DFT results

DFT (PBEsol) run on BeMg3S4 (space group Cm, No. 8) finished: static dielectric constant ε_0 = 7.4
HSEsol run on Mg4BeSe2Te3 (space group Imm2, No. 44) (remark: without LO-TO splitting) finished: top zone-centre optical mode = 463 1/cm